According to rev-vdW-DF2, Ge substituting for one Ir atom at a depth of 0.6 Å in Si-terminated IrSi(011) (axes b < a < c, Ge relaxes off the site) (remark: this method missed its lab check on pure metals; metastable, as the impurity lies lower away from the site) has a substitution energy (Ge taken from solid Ge, Ir returned to solid Ir) of 0.53 eV.
At the B2GP-PLYP-D3(BJ)//ωB97X-D3(BJ) level, gaseous CF3CF2CH3 (name: 1,1,1,2,2-pentafluoropropane) shows a vertical ionization energy of 12.91 eV and an adiabatic ionization energy of 11.48 eV.